First-principles data

Compound & Space group & System & Theory & Remark & Result & measured \\
\hline
SiP$_{2}$O$_{7}$ & P6$_{3}$/m, #176 & C$_\text{O}$ center, lattice site 12i, frac. coords [0.06, 0.33, 0.09] & r²SCAN with HSE06 band edges & - & number of unpaired electrons in the +2 charge state 0.00; number of unpaired electrons in the +1 charge state 1; number of unpaired electrons in the 0 charge state 0.00; number of unpaired electrons in the -1 charge state 1; number of unpaired electrons in the -2 charge state 0.00 & - \\
NaH$_{5}$P$_{2}$O$_{8}$(100) slab & P2$_{1}$/c, #14 & terminated by H over H and O, from the bulk band edges & r2SCAN & - & CBM depth below vacuum 1.95 eV & - \\
In$_{4}$Pd$_{2}$Y$_{5}$ & Pbam, #55 & dilute solid solution of aluminum & r2SCAN & it replaces In; with a chemical potential of -1.03 eV for the replaced atom & heat of solution ΔH$_{sol}$ from the pure element -0.62 eV & - \\
Cu3Sn & P63/mmc & dilute Sr solute & r2SCAN & it replaces Sn; with a chemical potential of 0.0 eV for the replaced atom & heat of solution ΔH$_{sol}$ from the pure element 0.53 eV & - \\
La$_{2}$Si$_{3}$O$_{9}$(100) slab & C2/m, #12 & terminated by O over LaO & r2SCAN & - & O surface-atom displacement along the outward normal, referenced to the slab center 0.13 Å & - \\
Sc2Se3 & Fddd & Hf on Sc's site, site 16g at 0.12 0.12 0.04 & r²SCAN with HSE06 band edges & further charges may be stable & donor level (+/0) above E$_{v}$ 1.44 eV; donor level (+/0) below E$_{c}$ 0.02 eV & - \\
CrNbP(001) slab & Pnma, #62 & terminated by Cr over P & r2SCAN & - & tensile surface stress τ averaged over in-plane directions 1.9 N/m & - \\
Mg6ZrO8 & Fm-3m & interstitial Zr & r²SCAN with HSE06 band edges & further charges may be stable; The perfect crystal gains by a distortion that a defect or a carrier set off in another calculation, so it is probably unstable at 0 K, and these numbers are for the undistorted form & transition level (4+/3+) above E$_{v}$ 4.29 eV; transition level (4+/3+) below E$_{c}$ 1.92 eV; triple donor level (3+/2+) above E$_{v}$ 4.78 eV; triple donor level (3+/2+) below E$_{c}$ 1.44 eV; double donor level (2+/+) above E$_{v}$ 5.26 eV; double donor level (2+/+) below E$_{c}$ 0.96 eV & - \\
GaN & - & v$_\text{Ga}$-mediated Zn$_\text{Ga}$ diffusion, wurtzite, charge state -4 & HSE06 & The guest and the vacancy have formal charges of one sign, so they may repel, and be kept together only by the definition; this method missed its lab check & E$_{mig}$ (within the (0 0 1) plane) 2.29 eV & - \\
LiMnBr3 & P21/m & - & HSE06 & - & calculated band gap of the monolayer 4.88 eV & - \\
TaScGe(001) slab & P4/nmm, #129 & terminated by Sc over Ge & r2SCAN & - & WF 2.60 eV & - \\
Ca$_{4}$SiN & Cmcm, #63 & - & r²SCAN+rVV10 & - & calculated band gap of the monolayer 0.00 eV & - \\
ZnO & - & Si migration by the interstitial mechanism, wurtzite, charge +4 & r2SCAN & this method missed its lab check & E$_{mig}$ (within the (0 0 1) plane) 2.39 eV & - \\
Na$_{2}$UO$_{9}$P$_{2}$ & Pna2$_{1}$, #33 & hole trapped by its own lattice distortion & r2SCAN & - & trapping energy E$_{trap}$ 0.82 eV; energy level above the valence band maximum 2.11 eV; lattice distortion energy 1.29 eV & - \\
ZrCs$_{2}$F$_{6}$ & P$\bar{3}$m1, #164 & Er$_\text{Zr}$ center, growth conditions giving the lowest defect formation energy & r²SCAN with HSE06 band edges & further charges may be stable & formation energy (charge 0, Fermi level at VBM) 0.47 eV; formation energy (charge -1, Fermi level at VBM) 3.87 eV & - \\
Mg$_{4}$Se$_{3}$S(010) slab & Pmn2$_{1}$, #31 & terminated by Mg$_{2}$SeS over Mg$_{2}$Se$_{2}$ & r²SCAN+rVV10 & - & specific surface energy 0.64 J m-2 & - \\
FeMn$_{2}$Ge$_{3}$(010) slab & Cmmm, #65 & terminated by Ge over 2 Mn & r2SCAN & - & WF 4.46 eV & - \\
Hf0.875Sn0.125O2 & P21/c & random alloy & r2SCAN & - & average Hf–O nearest-neighbor distance 2.15 Å; average Sn–O nearest-neighbor distance 2.15 Å & - \\
wurtzite AlN & P6$_{3}$mc, #186 & N$_\text{i}$-N$_\text{i}$ complex & PBE0 & - & double donor level (2+/+) above E$_{v}$ 2.44 eV; donor level (+/0) above E$_{v}$ 3.07 eV; acceptor level (0/-) above E$_{v}$ 3.79 eV; double acceptor level (-/2-) above E$_{v}$ 3.83 eV & - \\
4H-SiC & P63mc & Li on C's site, site 2a at 0 0 0.19 & HSE06 & further charges may be stable & triple donor level (3+/2+) above E$_{v}$ 1.34 eV; triple donor level (3+/2+) below E$_{c}$ 1.80 eV; double donor level (2+/+) above E$_{v}$ 1.46 eV; double donor level (2+/+) below E$_{c}$ 1.68 eV; donor level (+/0) above E$_{v}$ 2.04 eV; donor level (+/0) below E$_{c}$ 1.11 eV & - \\
FeCu$_{2}$SiS$_{4}$(010) slab & Pmn2$_{1}$, #31 & terminated by Cu$_{2}$S$_{2}$ over SiS, from the bulk band edges & HSE06 & - & VBM depth below vacuum 5.90 eV & - \\
brookite TiO$_{2}$ & Pbca, #61 & - & r2SCAN & - & heat of formation -3.32 eV atom⁻¹ & formation enthalpy = -941.8 kJ/mol (brookite, 298 K) \\
ZnMgSe$_{2}$ & P3m1, #156 & Se$_\text{Zn}$ center & r²SCAN+rVV10 with HSE06 band edges & further charges may be stable & ZPL energy for hole capture by the -2 charge state 1.86 eV; relaxation energy E$_{rel}$ (hole capture, initial charge -2) 0.55 eV; luminescence band maximum for radiative capture of a hole by the defect with charge -2 1.31 eV; photoluminescence linewidth at 300 K for recombination of a valence-band hole with the defect in charge state -2 0.40 eV & - \\
Y$_{4}$La$_{3}$S$_{8}$(20$\bar{1}$) slab & C2/m, #12 & terminated by La$_{2}$YS$_{4}$ over LaY$_{3}$S$_{4}$ and, on the other side, terminated by LaY$_{3}$S$_{4}$ over La$_{2}$YS$_{4}$ & r2SCAN & - & mean surface excess energy per unit area 0.63 J m-2; average of the principal surface stresses (mean of both faces, tension positive) 1.0 N/m & - \\
MoKCs$_{2}$F$_{6}$(110) slab & Fm$\bar{3}$m, #225 & terminated by 2 F over Cs$_{2}$KMoF$_{2}$, from the bulk band edges & r²SCAN+U & - & CBM depth below vacuum 0.76 eV & - \\
C$_{15}$H$_{13}$ClN$_{2}$O$_{2}$S & P$\bar{1}$, #2 & v$_\text{O}$ center, 2i site, fractional coordinates 0.34, 0.94, 0.33, in equilibrium with the competing phases the host would decompose into & r²SCAN+rVV10 with HSE06 band edges & Its formation energy is below zero at every Fermi level, so either the crystal takes up this defect in bulk, or a competing phase that would limit it isn't listed & formation energy (E$_{F}$ = E$_{g}$/2) -1.05 eV & - \\
InGaZnO4 & P2/m & Li on Zn's site next to a vacancy of In, an ordered alloy & HSE06 & Li_Zn–v_In(+1) can rearrange into a lower defect; the host may rearrange around Li_Zn–v_In(+1); a lower state of Li_Zn–v_In(+1) may be missing; Li_Zn–v_In can rearrange into a lower defect; the host may rearrange around v_In(0) & pairing energy (positive means attraction) for (Li$_\text{Zn}$–v$_\text{In}$)$^{+}$ formed from Li$_\text{Zn}^{+}$ + v$_\text{In}^{0}$ 1.09 eV & - \\
V$_{2}$SrO$_{2}$F$_{8}$ & C2/m, #12 & - & r²SCAN+rVV10 & - & exfoliation energy (E$_{exf}$) 13.2 meV/Å^2; E$_{exf}$ 29 meV/atom; ionization potential (IP) of the isolated layer 10.17 eV; electron affinity (EA) of a single layer 6.29 eV; monolayer thickness between outermost atomic centers 6.29 Å & - \\
Ga2SiSe & I-42d & F on Se's site & r²SCAN with HSE06 band edges & - & zero-phonon line for electron capture in charge state 0 0.95 eV; d$_{FC}$ (electron capture, initial charge state 0) 0.69 eV; mean phonon energy of the q → q − 1 electron-capture transition with q = 0 11 meV; lower bound to the Huang-Rhys S factor for electron capture at a centre in charge state 0 60.6; classical activation energy for non-radiative electron capture by a centre of charge 0 0.02 eV & - \\
pyrope (Al$_{2}$Mg$_{3}$Si$_{3}$O$_{12}$) & - & v$_\text{Si}$ center & r²SCAN with HSE06 band edges & further charges may be stable & zero-phonon line for electron capture in charge state 0 3.76 eV; d$_{FC}$ (electron capture, initial charge state 0) 3.72 eV; mean phonon energy of the q → q − 1 electron-capture transition with q = 0 68 meV; lower bound to the Huang-Rhys S factor for electron capture at a centre in charge state 0 54.7; classical activation energy for non-radiative electron capture by a centre of charge 0 0.00 eV & - \\
scheelite-type ZrSiO$_{4}$ & - & Zr$_\text{Si}$ center & r²SCAN with HSE06 band edges & - & zero-phonon line for electron capture in charge state +1 5.27 eV; d$_{FC}$ (electron capture, initial charge state +1) 1.08 eV; mean phonon energy of the q → q − 1 electron-capture transition with q = +1 67 meV; lower bound to the Huang-Rhys S factor for electron capture at a centre in charge state +1 16.1; classical activation energy for non-radiative electron capture by a centre of charge +1 4.04 eV; luminescence band maximum for radiative capture of an electron by the defect with charge +1 4.18 eV & - \\
Ga$_{3}$InO$_{6}$ & P$\bar{1}$, #2 & N$_\text{O}$ center, lattice site 2i, frac. coords [0.46, 0.35, 0.93] & r²SCAN with HSE06 band edges & - & number of unpaired electrons in the +1 charge state 2; number of unpaired electrons in the 0 charge state 1; number of unpaired electrons in the -1 charge state 0.00 & - \\